Computed values

amorphous InGaZnO₄ with a low mass density of 5.24 g cm⁻³, O atom (bonded to 1 In, 1 Ga and 1 Zn; 3.66 Å from the defect) at interstitial H (charge -1; as a hydroxyl; nearest metals Ga at 2.6 Å, In at 2.7 Å, In at 2.7 Å, In at 2.9 Å and Zn at 3.0 Å) by HSE06 on r2SCAN geometries (remark: such values missed their lab check; a learned potential made the glass; metals trap two of the electrons, and in HSE06 such forms are almost never as stable as charge +1; includes a lasting rearrangement of the glass) => electric quadrupole coupling constant C_Q of the O-17 nucleus -5.68 MHz